| compound | space group | method | electron effective mass m* [m_e] |
|---|---|---|---|
| Tl2GaF5 | Cmcm, orthorhombic | r2SCAN | 0.79 |
| Li2CdSiO4 | Pnma | r2SCAN | 0.45 |
| NbVS4 | Cmm2, orthorhombic | r2SCAN+rVV10 | 3.00 |
| CsCu3S2 | P-3m1, trigonal | r2SCAN+rVV10 | 0.45 |
| YCuOS | P4/nmm, tetragonal | r2SCAN | 0.40 |
| CsHoS2 | R-3m, rhombohedral | r2SCAN+rVV10 | 0.46 |
| Rb2NpBr2Cl4 | I4/mmm, tetragonal | r2SCAN+rVV10 | 22.00 |
| praseodymium zirconate pyrochlore | - | r2SCAN | 0.88 |